Ge5Si9 in No. 8 was studied in PET-MAD-S 1.6 (machine-learned potential), where its softest optical mode frequency at q = 0 (negative if unstable) equals 84.18 cm^-1.